{"compound": "reaction AlH3(N(CH3)3)* → AlH2(N(CH3)3)* + H* on Mo(110) precovered with 2.9 (CH3)3CN per nm²", "system": "cell cross-section 1.75 nm^2", "method": "optB88-vdW//rev-vdW-DF2", "remark": "the same calculation in rev-vdW-DF2 missed its lab check on clean surfaces' barriers", "transition-state energy relative to the gas-phase reactant [eV]": -2.40}
{"compound": "CF3CHO(a) → CF3CO(a) + H(a) on the Ir(111) surface with a preadsorbed nitrogen density of 3.9 atoms/nm²", "system": "cell cross-section 1.03 nm^2", "method": "optB88-vdW//rev-vdW-DF2", "remark": "the same calculation in rev-vdW-DF2 missed its lab check on clean surfaces' barriers; any barrier to entering the layer is left out", "transition-state energy relative to the gas-phase reactant [eV]": -0.58}